Simulation summary

Compound	Space group	Functional	Remark	Result
BaLa$_2$Ge$_2$S$_8$	Cc	r2SCAN and r2SCAN+rVV10	signs depend on the cell's orientation	r$_{11}$^el 1.16 pm/V; r$_{31}$^el 0.06 pm/V; r$_{13}$^el -0.31 pm/V; r$_{33}$^el -0.21 pm/V; r$_{21}$^el 0.35 pm/V; r$_{62}$^el 0.36 pm/V
TiRhSn	Cm	r2SCAN meta-GGA	signs depend on the cell's orientation	r$_{33}$^el 2.44 pm/V; r$_{23}$^el 0.78 pm/V; r$_{51}$^el 0.11 pm/V; r$_{42}$^el 0.80 pm/V; r$_{31}$^el 0.16 pm/V; r$_{21}$^el 0.20 pm/V